When Li8Se3SO16 (P2) is calculated with mBJ (remark: doubtful), the hole mass (harmonic mean over directions) is 8.683 m_e.
When cotunnite HfO2 (Pnma) (+3% biaxial strain in the (001) plane) is calculated with PBEsol (remark: doubtful), the hole mass (harmonic mean over directions) is 1.117 m_e.